r2SCAN with half a core hole gives an O atom (neighbours Ga at 1.83 Å (which has 4 O), Zn at 1.98 Å (4 O), Zn at 2.10 Å (4 O), In at 2.23 Å (6 O)) in am-InGaZnO4 (sample 8, generated by quenching, no defect introduced, smeared by 1 eV, energy axis anchored to the peak position measured for ZnO) (remark: such values missed their lab check; a learned potential made the glass) an E_onset (O K-edge, σ = 0.25 Mb) of 532.17 eV, a center of mass of the O K-edge XAS spectrum between 528 and 548 eV of 539.08 eV, an E_peak (O K-edge XAS, peak 1 of 3) of 534.5 eV, an energy of the 2nd of 3 maxima in the oxygen K-edge X-ray absorption spectrum of 538.1 eV and an oxygen K-edge NEXAFS peak position (3rd peak out of 3) of 543.2 eV.